Calculated properties

Compound & Space group & Case & Theory & Remark & Result \\
\hline
α-aluminum(III) oxide & - & $\mathrm{Y_{Al}}$ center, charge +1, spin 1/2, about C1 symmetry, nucleus: Al with 6 O at 1.84 to 1.96 Å, 1.94 Å from the atom with the most spin & r2SCAN on HSE06 geometries & - & quadrupole coupling constant C$_{Q}$(²⁷Al) 3.07 MHz; Voronoi spin population of the atom -0.002 electrons \\
N$_{2}$H$_{4}$* on O-precovered Mo(110), 8.0 O nm⁻² & - & simulation cell of 1.12 nm² in the surface plane & optB88-vdW//rev-vdW-DF2 & the same calculation in rev-vdW-DF2 missed its lab check on clean surfaces & binding energy to the surface (negative if bound) -1.78 eV; adsorption energy difference from the bare surface (positive if weaker) -0.06 eV \\
cobalt monosilicide & P2$_{1}$3, cubic & one F atom captured by the Si monovacancy, F with 6 Co and 3 Si neighbors & r2SCAN+rVV10 on rescaled r2SCAN geometries & not checked against measurements & interstitial F–vacancy binding energy without zero-point correction (positive = attractive) 3.51 eV; F–vacancy binding energy (relative to interstitial F, positive for attraction, with r2SCAN ZPE correction) 3.55 eV \\
monoclinic (P21/c) Hf0.5Zr0.5O2 with Sb on 12.5% of the cation sites and compensating vacancies on 3.12% of the O sites & - & stress-free, one quasi-random Hf14Zr14Sb4O62 cell & HSE06 on r2SCAN+rVV10 geometries & not checked against measurements & highest occupied level relative to that of the polar Pca2_1 phase, aligned at the anions 0.16 eV; conduction-band offset relative to the polar Pca21 phase (anion-aligned) -0.21 eV \\
zinc blende Si$_{0.5}$Ge$_{0.5}$ & F$\bar{4}$3m, cubic & $\mathrm{N_{Si}}$ center, chemically ordered alloy, most stable configuration at every charge state & r²SCAN & not checked against measurements & isotropic elastic dipole in charge state 0 (positive for lattice expansion) -10.5 eV \\
gallium zinc oxide (amorphous, 1 Ga per 1 Zn) & - & Ga atom (bonded to 4 O at 1.83 to 1.87 Å) (the lower in coupling of 2 such), quenched sample no. 2, free of defects & r²SCAN & such values missed their lab check; a learned potential made the glass & ⁷¹Ga quadrupole coupling C_Q (eQV_zz/h) -13.5 MHz; asymmetry parameter of the nuclear quadrupole interaction 0.84 \\
single Ir adatom at an A-type step on Ir(111) with 50% In in the edge row, at every other site & - & - & transition-state theory on PBEsol with r2SCAN+rVV10's prefactor & the same calculation in r2SCAN+rVV10 missed its lab check on barriers; the adatom is metastable, as it's lower once it enters or rearranges the surface; the added element's arrangement is assumed; the prefactor is assumed, and may be tenfold off; only a scale, as the barrier is under 3 kT & push-out rate per path for descending the step at 400 °C 1.6e+11 s⁻¹ \\
bare buckled-dimer Si(100), p(2×2) cell, following hydrogen adsorption to 13.5 × 10¹⁴ cm⁻² & - & lateral cell area of 1.18 nm² & HSE06//r2SCAN+rVV10 & a rebuilt layer, which a real surface needn't reach; r2SCAN+rVV10 missed its lab check on level shifts & HOMO level of the slab relative to vacuum -5.55 eV; E$_{LUMO}$ − E$_{vac}$ of the slab -3.50 eV \\
the aqueous equilibrium [Mg(H2O)6]²⁺ + C2H4O7P2⁴⁻ ⇌ [Mg(C2H4O7P2)(H2O)4]²⁻ + 2 H2O & - & ligand, in any protonation state: 1-hydroxyethane-1,1-diphosphonate & ωB97M-V/SMD//B3LYP-D4 with no outer waters & this method missed its lab check; the method's mean absolute error on like measurements is 8.1 log units & base-10 logarithm of the binding constant K at 25 °C 25.3; Δ$_{r}$G⦵(25 °C) -144.4 kJ/mol \\
gaseous c-C4HF7 & - & name: heptafluorocyclobutane & binary-encounter-Bethe (BEB) theory on Hartree-Fock orbitals with an ωB97M-V threshold & its ionization threshold is unsure & peak electron-impact TICS 11.9 Å² \\
a-InGaZnO$_{4}$ at a low density of 5.24 g/cm³ & - & Zn atom (bonded to 4 O; 3.17 Å from the defect) at an O vacancy (charge +2; the missing O was bonded to 2 In and 1 Zn; nearest metals In at 2.0 Å, In at 2.1 Å, Zn at 2.3 Å, Ga at 3.1 Å and Zn at 3.2 Å) & HSE06 on r2SCAN geometries & such values missed their lab check; a learned potential made the glass; includes a lasting rearrangement of the glass & ⁶⁷Zn quadrupole coupling constant (C_Q) 27.8 MHz \\
gaseous In(C5Me5)⁺ & - & doublet, cation of: (pentamethylcyclopentadienyl)indium & ωB97X-D3(BJ) & - & ZPE 5.991 eV \\
bixbyite diindium trioxide & - & $\mathrm{Ti_{In}}$–$\mathrm{v_{In}}$ center, charge -1, spin 1/2, on the In site with 6 O at a mean 2.18 Å and the In site with 6 O at a mean 2.19 Å, about C1 symmetry, nucleus: In with 6 O at 2.16 to 2.20 Å, 2.2 Å from the atom with the most spin & PBEsol on HSE06 geometries & this charge is never the stable one; the isotropic part lacks core polarization & A$_{iso}$(¹¹⁵In) -147 MHz; axial hyperfine parameter b for indium-115 (with A∥ = a + 2b) -0.83 MHz \\
amorphous TiO$_{2}$ with 4.1 OH/nm² & - & MoO2Cl2 adsorbed on a full inhibitor layer of 3-hexyne (bound by hexyne + H* → C6H11*; 2.7 per nm²), lateral cell area: 1.46 nm² & r2SCAN+rVV10 & one patch of a glass that a learned potential made & closest approach of the molecule's Cl to any surface Ti atom 2.82 angstrom; minimum interatomic distance between Mo of the adsorbed molecule and C of the inhibitor layer 2.34 angstrom; precursor Mo height above the top non-hydrogen atom of the undisturbed layer -0.6 angstrom; net Bader charge of the adsorbed molecule -0.37 e \\
GaN (P63mc) with Mg on 2.08% of the Ga sites (9.2×10²⁰ cm⁻³) & - & periodic array of neutral dopants, at the undoped r2SCAN lattice & r²SCAN & not checked against measurements & average linear lattice expansion if the cell were free to relax 0.076 %; stress-free strain along c 0.073 %; linear strain transverse to c on releasing the cell constraint 0.077 %; Δa/a per unit doping concentration 0.83 Å3; calculated ΔE$_{g}$ from dopant-induced strain only -0.015 eV \\
α-cristobalite SiO$_{2}$(101) at a single-silanol coverage of 4.9 groups/nm² & - & etch step (*O)3Si(NH2) + HF(g) + H2O(g) → (*O)2SiF(NH2) + *OH + H2O(g) (HF breaking the Si-O back bond, with H2O as the proton's relay), periodic slab with a lateral area of 1.63 nm² & RPBE//r2SCAN+rVV10 & r2SCAN+rVV10 missed its lab check on barriers; a better way to the gas may need less & overall reaction barrier, taken as the greatest climb from any state to a later one on the energy profile including desorption 1.58 eV \\
tungsten monocarbide & P$\bar{6}$m2, hexagonal & $\mathrm{Ag_{W}}$ center, chemical potentials bounded by the elemental phases or spontaneous vacancy formation, competing compounds not considered & optB86b-vdW on r2SCAN geometries & not checked against measurements & solution energy of Ag under W-rich conditions, relative to bulk Ag 5.67 eV; solution energy of Ag under C-rich conditions, relative to bulk Ag 5.18 eV \\
a free-standing (100) film of 8 cation layers cut from polar orthorhombic (Pca21) HfO2 & - & polar axis c, in-plane lattice relaxed, with areas as cut, bare & r2SCAN+rVV10 & not checked against measurements; the k-mesh can miss a band edge & ionisation potential averaged over the two faces 8.05 eV; E$_{vac}$ − E$_{CBM}$ averaged over both faces 3.43 eV; calculated electronic band gap (counting any surface states) 4.62 eV \\
free-standing (101) slab of polar orthorhombic (Pca21) ZrO$_{2}$ with 8 cation layers & - & polar axis c, in-plane lattice relaxed, with areas as cut, with 1 × (OH⁻ added on the positive face and H⁺ added on the negative face) per 37 Å² cell & one-shot HSE06 on r2SCAN+rVV10 orbitals and geometries & not checked against measurements; sensitive to the arrangement of H; the k-mesh can miss a band edge & bulk-based EA of the positively polarized surface 1.33 eV; E$_{ea}$ relative to the bulk conduction-band edge (negatively polarised face) 1.42 eV \\
gaseous C6HF5 & - & name: pentafluorobenzene & binary-encounter-Bethe (BEB) theory on Hartree-Fock orbitals with an ωB97M-V threshold & not checked against measurements & peak position of the electron-impact ionization cross section 106 eV \\
O_i defect in amorphous In-Ga-Zn oxide, cation ratio In:Ga:Zn = 2:1:2 & - & at a site where it rests at charge 0 as a peroxide ion, with O bonded to Ga at 2.12 Å, In at 2.23 Å, and O bonded to Ga at 1.94 Å, Zn at 1.97 Å, Fermi level at the conduction band minimum, against ½O2 & HISS & a learned potential made the glass; not checked against measurements, and a related check on crystals missed; a single hole may be bound too weakly; one site in one model & formation energy of the defect in the -1 charge state 0.46 eV \\
ordered Hf$_{0.5}$Zr$_{0.5}$O$_{2}$ & Pc, monoclinic & $\mathrm{La_{Hf}}$–$\mathrm{H_{i}}$ center, chemically ordered alloy, most stable configuration at every charge state & HSE & not checked against measurements & variation in defect formation energy with Fermi level at the top of the valence band, charge state -2, isotropic volume change of -1.5% 337 meV; variation in defect formation energy with Fermi level at the top of the valence band, charge state -2, isotropic volume change of +1.5% -314 meV; strain-induced shift in formation energy under -2% in-plane biaxial strain on (001), q = -2, E$_{F}$ = E$_{VBM}$ 406 meV; strain-induced shift in formation energy under +2% in-plane biaxial strain on (001), q = -2, E$_{F}$ = E$_{VBM}$ -383 meV; strain-induced shift in formation energy for charge state q = -2 with E$_{F}$ at the valence band maximum, uniaxial stress along [100], ε = -1% 30 meV; strain-induced shift in formation energy for charge state q = -2 with E$_{F}$ at the valence band maximum, uniaxial stress along [100], ε = +1% -32 meV \\
reactant complex of the gas-phase oxidative addition Rh(acac)(CO) + SiH2Cl2 → Rh(SiH2Cl)(acac)Cl(CO) & - & singlet; acac: acetylacetonate & ωB97X-D3(BJ) & - & entropy minus the summed entropies of the isolated reactants, all at 1 bar and 298 K -172.4 J/(mol K); oxygen–silicon interatomic distance for the additional bond joining the reactants 2.24 angstrom; MBO of the extra O–Si bond between the two reactants 0.23; q$_{Hirshfeld}$ (first reactant fragment) 0.01 e \\
a-Si$_{3}$N$_{4}$ with 4.3×10¹⁴ cm⁻² NH$_{2}$ and 4.3×10¹⁴ cm⁻² NH versus a-SiO$_{2}$ with 4.1×10¹⁴ cm⁻² OH & - & initial uptake of bis(cyclopentadienyl)dihydridomolybdenum with no inhibitor, precursor supplied at 10 Pa & transition-state theory on HSE06-D3(BJ)//r2SCAN+rVV10 (no better than guessing on published processes) & r2SCAN+rVV10 missed its lab check on sticking probabilities; first steps on ideal surfaces, not a film's selectivity; one patch of a glass that a learned potential made; the limits are for a further step that takes 1 s or no time; the slab has a lower form; this approach missed its lab check on selectivity; uptake on SiO2 may be too high & lower bound on log₁₀(r_Si$_{3}$N$_{4}$/r_SiO$_{2}$) at 150 °C -22.1; lower bound on log₁₀(r_Si$_{3}$N$_{4}$/r_SiO$_{2}$) at 250 °C -13.7; upper bound on log10(r_Si$_{3}$N$_{4}$/r_SiO$_{2}$) at 150 °C -14.1; upper bound on log10(r_Si$_{3}$N$_{4}$/r_SiO$_{2}$) at 250 °C -11.6 \\
Cu$_{2}$O(100) with 5.6×10¹⁴ cm⁻² bridging OH (copper native oxide model) & - & bis(ethylcyclopentadienyl)ruthenium adsorbed on a full inhibitor layer of (dimethylamino)trimethylsilane (bound by SiMe3(NMe2) + H* → SiC3H9* + C2H7N; 2.8 per nm²), less one molecule per cell,, lateral cell area: 1.43 nm² & HSE06-D3(BJ)//r2SCAN+rVV10 & not checked against measurements & adsorption energy of the intact molecule, negative when bound -0.97 eV \\
gas-phase reaction Rh(acac)(cod) + H2 → RhH(cod) + Hacac & - & acac: acetylacetonato, cod: 1,5-cyclooctadiene & transition-state theory on PBE0-D3(BJ) & not checked against measurements; the saddle lies below the separated products; oxidative addition wasn't searched & log10 of the rate per molecule in s⁻¹ at a co-reactant partial pressure of 100 Pa and 200 °C -6.7; log10 of the rate per molecule in s⁻¹ at a co-reactant partial pressure of 100 Pa and 300 °C -4.6; log10 of the rate per molecule in s⁻¹ at a co-reactant partial pressure of 100 Pa and 400 °C -3.3 \\
gas-phase reaction SiH3OCH(CH2N(CH3)2)(CH3) → CH3N(CH3)CH2C(CH3)O + SiH4 & - & - & r2SCAN-D4//PBE0-D3(BJ) & not checked against measurements & reaction enthalpy Δ$_{r}$H at T = 298 K 143.7 kJ/mol \\
amorphous In-Ga-Zn oxide (In:Ga:Zn = 3:1:2) & - & Zn atom (bonded to 4 O; 3.21 Å from the defect) at an O vacancy (charge +2; the missing O was bonded to 3 In and 1 Ga; nearest metals Ga at 2.2 Å, In at 2.3 Å, In at 2.4 Å, In at 2.5 Å and Zn at 3.2 Å) & r²SCAN & such values missed their lab check; a learned potential made the glass & ⁶⁷Zn quadrupole coupling constant (C_Q) 19.7 MHz; asymmetry parameter of the nuclear quadrupole interaction 0.63 \\
reaction in which HF2⁻ cleaves the Nb–N bond of NbO(OH)2-NHNbO(OH)2, a model fragment of an oxidised niobium nitride surface, in an aqueous medium & - & 1 M etchant, 3 more waters treated explicitly, bond from the metal to the incoming group forms first & ωB97M-V/C-PCM//B3LYP-D4 & this method missed its lab check; the change with temperature is unreliable; the metal has fewer neighbors than in many solids, so may react far more easily than its film; the metal may hold too few waters; ωB97M-V's barriers on metals are below measured ones; forms with a further bridge, which can be much lower, were left out & log₁₀(k$_{TST}$/s⁻¹) per bond (80 °C, [etchant] = 1 M) 5.3 \\
organosilicate glass (SiCOH) with one methyl group to three Si (modelled as Si30C10O55H30) & - & one CH4 molecule & r2SCAN+rVV10 & not checked against measurements; the glass is a bond-switching model; in some cells a lower path may be missing & median activation energy of permeability for 5 model cells (peak of the lowest-barrier path across the glass, gas-phase reference) 0.51 eV; permeation barrier including zero-point energy, from the gas phase to the top of the easiest path through the glass (median over 5 cells) 0.61 eV; activation energy for diffusion, from the most stable site to the top of the easiest path through the glass (median of 5 cells) 0.83 eV; diffusion barrier including zero-point energy, from the lowest-energy site to the top of the easiest path through the glass (median over 5 cells) 0.90 eV \\
C-type yttrium sesquioxide & - & $\mathrm{Pt_{Y}}$ center, 24d Wyckoff site, 6-fold oxygen coordination, average distance 2.28 Å, chemical potentials equal to those of the pure elements & HSE & a hybrid suits this metal reservoir poorly; not checked against measurements & formation energy for E$_{F}$ in the middle of the band gap 9.53 eV; lowest-formation-energy charge state at midgap -1 e; defect formation energy ΔH$_{D}$,q (q = +3, E$_{F}$ = E$_{V}$) 6.22 eV; defect formation energy ΔH$_{D}$,q (q = +2, E$_{F}$ = E$_{V}$) 6.31 eV; defect formation energy ΔH$_{D}$,q (q = +1, E$_{F}$ = E$_{V}$) 7.29 eV; defect formation energy ΔH$_{D}$,q (q = 0, E$_{F}$ = E$_{V}$) 9.82 eV \\
pristine Ru(0001) & - & reaction Mo(MeCp)(CO)2(NO) → Mo(MeCp)(CO)2* + NO* (Mo(MeCp)(CO)2(NO) = dicarbonyl(methylcyclopentadienyl)(nitrosyl)molybdenum), 1.01 nm² slab cell, gas phase at 10 Pa & transition-state theory on r2SCAN+rVV10 & this method missed its lab check on sticking probabilities; the product can fall back, so it assumes a further step that takes 1 s; with estimated vibrations & log10 of the net rate per site in s⁻¹ at 150 °C, ignoring competing reactions -2.9; log10 of the net rate per site in s⁻¹ at 250 °C, ignoring competing reactions -2.0; log10 of the net rate per site in s⁻¹ at 350 °C, ignoring competing reactions -1.4; log10 of the net rate per site in s⁻¹ at 450 °C, ignoring competing reactions -0.9 \\